PBEsol run on wurtzite AlN co-doped with Ca (12.5% of cation sites) and Si (12.5% of cation sites), 0 GPa, Al36Ca6Si6N48 quasirandom supercell, single configuration, one polar domain (remark: not checked against measurements) finished: piezoelectric constant e33 = 1.49 C/m2, piezoelectric constant e31 = -0.56 C/m2, piezoelectric constant e15 = -0.39 C/m2, effective e31 of a clamped film = -1.10 C/m2
r2SCAN+rVV10 run on gallium-doped wurtzite Al0.75Sc0.25N (8.33% of cation sites), (0001) growth plane, -3% biaxial strain, one quasi-random Al32Sc12Ga4N48 simulation cell, free of domain walls (remark: not checked against measurements) finished: piezoelectric constant e33 = 1.29 C/m2, piezoelectric constant e31 = -0.78 C/m2, piezoelectric constant e15 = -0.51 C/m2, effective e31 of a clamped film = -1.30 C/m2
r2SCAN run on polar orthorhombic (Pca21) Hf0.5Zr0.5O2 with La on 6.25% of the cation sites and P on 6.25% of the cation sites, stress-free, one quasi-random Hf14Zr14La2P2O64 cell, single domain, axis 1 the long one and 3 along the polarization as counted from fluorite (remark: not checked against measurements; the polar phase is strongly distorted; a more distorted form of the stress-free polar phase is lower; functionals disagree widely) finished: piezoelectric constant e33 = -0.34 C/m2
HSE06 run on wurtzite GaN with Li on 2.08% of the cation sites and Hf on 4.17% of the cation sites, stress-free, one quasi-random Ga45Hf2LiN48 cell, single domain (remark: not checked against measurements) finished: piezoelectric constant e33 = 0.90 C/m2, piezoelectric constant e31 = -0.43 C/m2, piezoelectric constant e15 = -0.28 C/m2, effective e31 of a clamped film = -0.68 C/m2
LDA run on polar orthorhombic (Pca21) ZrO2 with Sc on 6.25% of the cation sites and Mo on 3.12% of the cation sites, zero stress, single Zr29Sc2MoO64 SQS, single domain, axis 1 ∥ long axis, axis 3 ∥ P (fluorite reference) (remark: not checked against measurements) finished: piezoelectric constant e33 = -1.89 C/m2, piezoelectric constant e31 = -1.57 C/m2, piezoelectric constant e32 = -1.86 C/m2, piezoelectric constant e15 = -0.24 C/m2, piezoelectric constant e24 = 0.80 C/m2
LDA run on Sc-doped wurtzite AlN with Sc on 16.7% of cation sites, filling adjacent (0001) planes one after another, no applied stress or strain, Al40Sc8N48 cell, mono-domain finished: piezoelectric constant e33 = 1.71 C/m2, piezoelectric constant e31 = -0.61 C/m2, piezoelectric constant e15 = -0.38 C/m2, effective e31 of a clamped film = -1.33 C/m2
r2SCAN run on scandium-doped wurtzite AlN (8.33% of cation sites), (0001) growth plane, +1% biaxial strain, one quasi-random Al44Sc4N48 simulation cell, free of domain walls (remark: not checked against measurements) finished: piezoelectric constant e33 = 1.92 C/m2, piezoelectric constant e31 = -0.57 C/m2, piezoelectric constant e15 = -0.22 C/m2, effective e31 of a clamped film = -1.28 C/m2
PBEsol run on polar orthorhombic (Pca21) Hf0.25Zr0.75O2 with Ge on 3.12% of the cation sites, stress-free, one quasi-random Zr24Hf7GeO64 cell, single domain, axis 1 the long one and 3 along the polarization as counted from fluorite (remark: not checked against measurements) finished: piezoelectric constant e33 = -1.58 C/m2, piezoelectric constant e31 = -1.82 C/m2, piezoelectric constant e32 = -1.76 C/m2, piezoelectric constant e15 = -0.31 C/m2, piezoelectric constant e24 = 0.82 C/m2
r2SCAN+rVV10 run on HfO2 in the polar orthorhombic Pca2_1 structure with Y replacing 6.25% and Gd replacing 6.25% of the cations, charge-balanced by vacancies on 3.12% of the O sites, zero stress, single Hf28Y2Gd2O62 SQS, single domain, axis 1 ∥ long axis, axis 3 ∥ P (fluorite reference) (remark: not checked against measurements) finished: piezoelectric constant e33 = -0.85 C/m2, piezoelectric constant e31 = -0.39 C/m2, piezoelectric constant e32 = -1.12 C/m2, piezoelectric constant e15 = 0.15 C/m2, piezoelectric constant e24 = 0.64 C/m2
r2SCAN run on Hf0.5Zr0.5O2 in the polar orthorhombic Pca2_1 phase, biaxially strained (+1%) (011) film, one Hf16Zr16O64 special quasi-random supercell, monodomain state, direction 1 the long axis and direction 3 the polar axis, with P measured from fluorite (remark: not checked against measurements) finished: piezoelectric constant e33 = -1.50 C/m2, piezoelectric constant e31 = -2.50 C/m2, piezoelectric constant e32 = -1.86 C/m2, piezoelectric constant e15 = -0.45 C/m2, piezoelectric constant e24 = 0.63 C/m2
LDA run on polar orthorhombic (Pca21) ZrO2 with Y on 6.25% of the cation sites and compensating vacancies on 1.56% of the O sites, biaxially strained (+3%) (001) film, one Zr30Y2O63 special quasi-random supercell, monodomain state, direction 1 the long axis and direction 3 the polar axis, with P measured from fluorite (remark: not checked against measurements) finished: piezoelectric constant e33 = -2.41 C/m2, piezoelectric constant e31 = -2.64 C/m2, piezoelectric constant e32 = -2.05 C/m2, piezoelectric constant e15 = -0.53 C/m2, piezoelectric constant e24 = 0.50 C/m2
r2SCAN+rVV10 run on wurtzite Al0.75Sc0.25N carrying Zn on the cation sublattice at 4.17% site occupancy and O on the anion sublattice at 4.17% site occupancy, 0 GPa, Al34Sc12Zn2N46O2 quasirandom supercell, single configuration, one polar domain (remark: not checked against measurements) finished: piezoelectric constant e33 = 2.25 C/m2, piezoelectric constant e31 = -0.71 C/m2, piezoelectric constant e15 = -0.29 C/m2, effective e31 of a clamped film = -1.88 C/m2
LDA run on polar orthorhombic (Pca21) Hf0.5Zr0.5O2 with Al on 3.12% of the cation sites and Ta on 3.12% of the cation sites, zero stress, single Hf15Zr15AlTaO64 SQS, single domain, axis 1 ∥ long axis, axis 3 ∥ P (fluorite reference) (remark: not checked against measurements) finished: piezoelectric constant e33 = -1.68 C/m2, piezoelectric constant e31 = -1.52 C/m2, piezoelectric constant e32 = -1.61 C/m2, piezoelectric constant e15 = -0.24 C/m2, piezoelectric constant e24 = 0.75 C/m2
PBEsol run on polar orthorhombic (Pca21) ZrO2 with Lu on 3.12% of the cation sites and Nb on 3.12% of the cation sites, zero stress, single Zr30LuNbO64 SQS, single domain, axis 1 ∥ long axis, axis 3 ∥ P (fluorite reference) (remark: not checked against measurements) finished: piezoelectric constant e33 = -1.55 C/m2, piezoelectric constant e31 = -1.69 C/m2, piezoelectric constant e32 = -1.81 C/m2, piezoelectric constant e15 = -0.27 C/m2, piezoelectric constant e24 = 0.80 C/m2
r2SCAN+rVV10 run on wurtzite GaN co-doped with Sr (8.33% of cation sites) and Ge (8.33% of cation sites), 0 GPa, Ga40Sr4Ge4N48 quasirandom supercell, single configuration, one polar domain (remark: not checked against measurements) finished: piezoelectric constant e33 = 0.80 C/m2, piezoelectric constant e31 = -0.32 C/m2, piezoelectric constant e15 = -0.35 C/m2, effective e31 of a clamped film = -0.56 C/m2
HSE06 run on polar orthorhombic (Pca21) Hf0.5Zr0.5O2 with Dy on 18.8% of the cation sites and compensating vacancies on 4.69% of the O sites, zero stress, single Hf13Zr13Dy6O61 SQS, single domain, axis 1 ∥ long axis, axis 3 ∥ P (fluorite reference) (remark: not checked against measurements; the polar phase is strongly distorted; a more distorted form of the stress-free polar phase is lower; functionals disagree widely) finished: piezoelectric constant e33 = -0.26 C/m2
r2SCAN+rVV10 run on lutetium-doped wurtzite AlN (8.33% of cation sites), (0001) growth plane, -1% biaxial strain, one quasi-random Al44Lu4N48 simulation cell, free of domain walls (remark: not checked against measurements) finished: piezoelectric constant e33 = 1.49 C/m2, piezoelectric constant e31 = -0.69 C/m2, piezoelectric constant e15 = -0.38 C/m2, effective e31 of a clamped film = -1.19 C/m2
LDA run on polar o-ZrO2 with 12.5% of the cations replaced by Ce, biaxially strained (-2%) (001) film, one Zr28Ce4O64 special quasi-random supercell, monodomain state, direction 1 the long axis and direction 3 the polar axis, with P measured from fluorite (remark: not checked against measurements) finished: piezoelectric constant e33 = -1.16 C/m2, piezoelectric constant e31 = 0.01 C/m2, piezoelectric constant e32 = -1.75 C/m2, piezoelectric constant e15 = 0.15 C/m2, piezoelectric constant e24 = 0.96 C/m2
HSE06 run on wurtzite GaN with Mg on 8.33% of the cation sites and O on 8.33% of the anion sites, stress-free, one quasi-random Ga44Mg4N44O4 cell, single domain (remark: not checked against measurements) finished: piezoelectric constant e33 = 0.85 C/m2, piezoelectric constant e31 = -0.45 C/m2, piezoelectric constant e15 = -0.31 C/m2, effective e31 of a clamped film = -0.67 C/m2
HSE06 run on scandium-doped wurtzite AlN (45.8% of cation sites), 0 GPa, Al26Sc22N48 quasirandom supercell, single configuration, one polar domain (remark: functionals disagree widely) finished: piezoelectric constant e33 = 3.30 C/m2
LDA run on polar orthorhombic (Pca21) HfO2 with In on 6.25% of the cation sites and compensating vacancies on 1.56% of the O sites, biaxially strained (+2%) (111) film, one Hf30In2O63 special quasi-random supercell, monodomain state, direction 1 the long axis and direction 3 the polar axis, with P measured from fluorite (remark: not checked against measurements) finished: piezoelectric constant e33 = -1.24 C/m2, piezoelectric constant e31 = -1.71 C/m2, piezoelectric constant e32 = -1.33 C/m2, piezoelectric constant e15 = -0.21 C/m2, piezoelectric constant e24 = 0.65 C/m2
PBEsol run on polar orthorhombic (Pca21) ZrO2 with Lu on 12.5% of the cation sites and Ta on 12.5% of the cation sites, zero stress, single Zr24Lu4Ta4O64 SQS, single domain, axis 1 ∥ long axis, axis 3 ∥ P (fluorite reference) (remark: not checked against measurements) finished: piezoelectric constant e33 = -1.53 C/m2, piezoelectric constant e31 = -1.77 C/m2, piezoelectric constant e32 = -1.68 C/m2, piezoelectric constant e15 = -0.28 C/m2, piezoelectric constant e24 = 0.78 C/m2
r2SCAN run on polar orthorhombic (Pca21) ZrO2 with Gd on 6.25% of the cation sites and compensating vacancies on 1.56% of the O sites, biaxially strained (+1%) (111) film, one Zr30Gd2O63 special quasi-random supercell, monodomain state, direction 1 the long axis and direction 3 the polar axis, with P measured from fluorite (remark: not checked against measurements) finished: piezoelectric constant e33 = -0.74 C/m2, piezoelectric constant e31 = -1.50 C/m2, piezoelectric constant e32 = -1.67 C/m2, piezoelectric constant e15 = -0.13 C/m2, piezoelectric constant e24 = 0.85 C/m2
PBEsol run on polar orthorhombic (Pca21) ZrO2 with Sc on 6.25% of the cation sites and Ta on 6.25% of the cation sites, zero stress, single Zr28Sc2Ta2O64 SQS, single domain, axis 1 ∥ long axis, axis 3 ∥ P (fluorite reference) (remark: not checked against measurements) finished: piezoelectric constant e33 = -1.54 C/m2, piezoelectric constant e31 = -1.72 C/m2, piezoelectric constant e32 = -1.78 C/m2, piezoelectric constant e15 = -0.29 C/m2, piezoelectric constant e24 = 0.78 C/m2
HSE06 run on wurtzite Al0.75Sc0.25N with substitutional Be on 6.25% of cations, charge-compensated by N vacancies on 2.08% of the N sublattice, 0 GPa, Al33Sc12Be3N47 quasirandom supercell, single configuration, one polar domain (remark: not checked against measurements) finished: piezoelectric constant e33 = 2.11 C/m2, piezoelectric constant e31 = -0.58 C/m2, piezoelectric constant e15 = -0.24 C/m2, effective e31 of a clamped film = -1.63 C/m2
r2SCAN+rVV10 run on indium-doped wurtzite AlN (8.33% of cation sites), (0001) growth plane, +3% biaxial strain, one quasi-random Al44In4N48 simulation cell, free of domain walls (remark: not checked against measurements) finished: piezoelectric constant e33 = 2.04 C/m2, piezoelectric constant e31 = -0.43 C/m2, piezoelectric constant e15 = -0.14 C/m2, effective e31 of a clamped film = -1.17 C/m2
HSE06 run on polar orthorhombic (Pca21) HfO2 with In on 12.5% of the cation sites and Ta on 12.5% of the cation sites, zero stress, single Hf24In4Ta4O64 SQS, single domain, axis 1 ∥ long axis, axis 3 ∥ P (fluorite reference) (remark: not checked against measurements) finished: piezoelectric constant e33 = -1.60 C/m2, piezoelectric constant e31 = -2.86 C/m2, piezoelectric constant e32 = -1.60 C/m2, piezoelectric constant e15 = -0.48 C/m2, piezoelectric constant e24 = 0.47 C/m2
r2SCAN+rVV10 run on wurtzite Al0.67Sc0.33N co-doped with Zn (8.33% of cation sites) and Ti (8.33% of cation sites), 0 GPa, Al24Sc16Ti4Zn4N48 quasirandom supercell, single configuration, one polar domain (remark: not checked against measurements; functionals disagree widely) finished: piezoelectric constant e33 = 3.06 C/m2
HSE06 run on vacancy-compensated ZrO2:Sr (space group Pca21, 6.25 at.% Sr on a cation basis, 3.12% of O sites empty, dopants filling neighboring cation planes ⊥ c in turn), no applied stress, Zr30Sr2O62 model cell, single-domain crystal, axis convention: 1 the longest axis, 3 parallel to P on the fluorite-referenced branch (remark: not checked against measurements; functionals disagree widely) finished: piezoelectric constant e33 = -0.80 C/m2
r2SCAN+rVV10 run on ZrO2 in the polar orthorhombic Pca2_1 structure with Al replacing 3.12% and Y replacing 3.12% of the cations, charge-balanced by vacancies on 1.56% of the O sites, zero stress, single Zr30AlYO63 SQS, single domain, axis 1 ∥ long axis, axis 3 ∥ P (fluorite reference) (remark: not checked against measurements) finished: piezoelectric constant e33 = -1.63 C/m2, piezoelectric constant e31 = -1.65 C/m2, piezoelectric constant e32 = -1.78 C/m2, piezoelectric constant e15 = -0.20 C/m2, piezoelectric constant e24 = 0.80 C/m2
r2SCAN+rVV10 run on gadolinium-doped wurtzite GaN (16.7% of cation sites), (0001) growth plane, +3% biaxial strain, one quasi-random Ga40Gd8N48 simulation cell, free of domain walls (remark: not checked against measurements) finished: piezoelectric constant e33 = 1.71 C/m2, piezoelectric constant e31 = -0.33 C/m2, piezoelectric constant e15 = -0.17 C/m2, effective e31 of a clamped film = -0.99 C/m2
LDA run on wurtzite AlN co-doped with Ca (16.7% of cation sites) and Si (16.7% of cation sites), (0001) growth plane, -2% biaxial strain, one quasi-random Al32Ca8Si8N48 simulation cell, free of domain walls (remark: not checked against measurements; functionals disagree widely) finished: piezoelectric constant e33 = 0.96 C/m2